Calculated properties

[rev-vdW-DF2] a 4-atom Re cluster on monolayer MoTe2, unreacted with the surface (remark: the same calculation in r2SCAN+rVV10 missed its lab check; rests on an intact structure that is metastable against reacting with the surface; the flat form isn't level): relative energy of the upright or heaped isomer with respect to the flat-lying isomer = -0.72 eV
[rev-vdW-DF2] Al_2 adsorbed on TMS-functionalized α-cristobalite SiO2(101) (2.4 O-TMS and 2.4 OH groups per nm²), non-reacted adsorption configuration (remark: the same calculation in r2SCAN+rVV10 missed its lab check; may include a change of the surface itself; an atom lies within the surface; the flat form isn't level): relative energy of the upright or heaped isomer with respect to the flat-lying isomer = -0.14 eV
[PBEsol] Bi_6 on clean β-Si3N4(0001), non-reacted adsorption configuration (remark: the same calculation in r2SCAN+rVV10 missed its lab check; a larger cell may hold a lower, longer shape; the surface is metastable, as it has a lower form): relative energy of the upright or heaped isomer with respect to the flat-lying isomer = 1.58 eV
[PBEsol] 3-atom Pd cluster on the clean buckled-dimer Si(100)-p(2×2) surface, non-reacted adsorption configuration (remark: the same calculation in r2SCAN+rVV10 missed its lab check; may include a change of the surface itself; an atom lies within the surface; rests on an intact structure that is metastable against reacting with the surface; the flat form isn't level): relative energy of the upright or heaped isomer with respect to the flat-lying isomer = 0.31 eV
[r2SCAN+rVV10] a 3-atom Ni cluster on monolayer 1T-PtSe2, unreacted with the surface (remark: this method missed its lab check; rests on an intact structure that is metastable against reacting with the surface): relative energy of the upright or heaped isomer with respect to the flat-lying isomer = 0.47 eV
[RPBE] a 4-atom Mn cluster on bare NiAl(110), unreacted with the surface (remark: the same calculation in r2SCAN+rVV10 missed its lab check): relative energy of the upright or heaped isomer with respect to the flat-lying isomer = 0.70 eV
[PBEsol] Ag_3 cluster adsorbed on Rh(111), non-reacted adsorption configuration (remark: the same calculation in r2SCAN+rVV10 missed its lab check): relative energy of the upright or heaped isomer with respect to the flat-lying isomer = 1.26 eV
[PBEsol] a 5-atom Zn cluster on monolayer 1T-HfS2, unreacted with the surface (remark: the same calculation in r2SCAN+rVV10 missed its lab check): relative energy of the upright or heaped isomer with respect to the flat-lying isomer = 0.26 eV
[r2SCAN+rVV10] supported 6-atom Ni cluster on hydroxylated m-HfO2(-111) bearing 2.3 terminal and 2.3 bridging OH groups per square nanometre, non-reacted adsorption configuration (remark: this method missed its lab check): relative energy of the upright or heaped isomer with respect to the flat-lying isomer = -0.83 eV
[rev-vdW-DF2] a 4-atom Zn cluster on monolayer MoSe2, unreacted with the surface (remark: the same calculation in r2SCAN+rVV10 missed its lab check): relative energy of the upright or heaped isomer with respect to the flat-lying isomer = -0.04 eV